DFT results

With HSE06 hybrid DFT, we obtain for an O vacancy in amorphous In-Ga oxide (In:Ga = 1:2) (mean over 6 sites with 2 In + 1 Ga around the O site, Fermi level at the conduction band minimum, against ½O2) (remark: a learned potential made the glass; not checked against measurements) an E_f (q = +2) of 3.85 eV.